DFT results

hydrogen abstraction from H2O* by hfac* yielding OH* and Hhfac* on the (211) face of iridium, Hhfac: hexafluoroacetylacetone (enol), hfac: hexafluoroacetylacetonate; RPBE//rev-vdW-DF2; Ea relative to separately adsorbed reactants: 0.75 eV